First-principles data

[BEEF-vdW on rev-vdW-DF2 geometries] bare Mo(110), ordered monolayer of the carboxylic acid C13H23F3O2 (R-COOH → RCOO* + ½ H2, R = 12,12,12-trifluorododecyl), 4.09 molecules per nm², 2 per cell (remark: this kind of calculation missed its lab check; such changes were mostly too negative; a carboxylate has bent over, and binds through its carbon too): work function shift relative to the uncoated surface = 0.56 eV
[r2SCAN+rVV10 on rev-vdW-DF2 geometries] bare monoclinic HfO2(001) substrate, ordered monolayer of the carboxylic acid C5H10O2 (R-COOH → RCOO* + H*, R = butyl, H* on a surface anion), 2.53 × 10¹⁴ molecules/cm², 2 per cell (remark: this kind of calculation missed its lab check; such changes were mostly too negative; includes a rearrangement of the surface): work function shift relative to the uncoated surface, from the vacuum potential step in the absence of band bending = -1.72 eV
[BEEF-vdW on rev-vdW-DF2 geometries] pristine (100) facet of Cu, ordered monolayer of the thiol C8H18S (R-SH → RS* + ½ H2, R = octyl), 3.94 × 10¹⁴ molecules/cm², 1 per cell (remark: this kind of calculation missed its lab check; without the metal adatoms that real thiolates bind; such changes were mostly too negative): work function shift relative to the uncoated surface = -1.38 eV